Calculated properties

| Crystal | Space group | Method | Optical permittivity ε_opt | ε0 − ε∞ | Refractive index | n_max − n_min | Below-gap reflectance | Electronic polarizability [Å³ per formula unit] |
|---|---|---|---|---|---|---|---|---|
| tetragonal Ca4MnO5 | I4/m | r2SCAN+U and HSE06 | 3.56 | 34.0 | 1.89 | 0.011 | 0.094 | 14.5 |
| tetragonal CaAu2F8 | P4/mcc | r2SCAN | 2.42 | 1.93 | 1.56 | 0.051 | 0.047 | 13.6 |